Simulation summary

Mg<sub>3</sub>Cd<sub>3</sub>Se<sub>5</sub>Te (No. 156), -2.4% uniaxial strain along [0001]
functional: DD-RSH-CAM
calculated lowest direct band-gap energy E<sub>dir</sub>: 2.002 eV

BNbO<sub>4</sub> (No. 216), +2% biaxial strain in the (001) plane, other dimensions held
functional: HSEsol
calculated lowest direct band-gap energy E<sub>dir</sub>: 6.017 eV

SrLiAs (No. 194)
functional: HSE
calculated lowest direct band-gap energy E<sub>dir</sub>: 1.936 eV
harmonic mean of the directional hole effective masses: 0.263 m₀
Hill-averaged shear modulus G<sub>H</sub>: 35.95 GPa
Young's modulus (Voigt–Reuss–Hill average): 84.21 GPa
elastic stiffness constant C<sub>11</sub>: 99.80 GPa
elastic stiffness constant C<sub>12</sub>: 18.10 GPa

In<sub>2</sub>ZrF<sub>6</sub> (No. 164), -2.4% biaxial strain in the (0001) plane
functional: r2SCANh
calculated lowest direct band-gap energy E<sub>dir</sub>: 4.421 eV

Sc<sub>2</sub>S<sub>3</sub> (discandium trisulfide) (No. 148), at 2 GPa
functional: SCAN+rVV10
calculated lowest direct band-gap energy E<sub>dir</sub>: 2.049 eV
lab value: Sc2S3 (Fddd) at ambient pressure: band gap 2.8 eV

RbYTe<sub>2</sub> (No. 166)
functional: HSE
calculated lowest direct band-gap energy E<sub>dir</sub>: 2.971 eV
harmonic mean of the directional hole effective masses: 0.352 m₀

BeCd2ZnS4 (R3m)
functional: DFT-LDA
calculated lowest direct band-gap energy E<sub>dir</sub>: 1.341 eV

GaN (R3m), at 5 GPa
functional: HSE
calculated lowest direct band-gap energy E<sub>dir</sub>: 3.262 eV
lab value: GaN (P63mc) at ambient pressure: band gap 3.39 eV (bulk)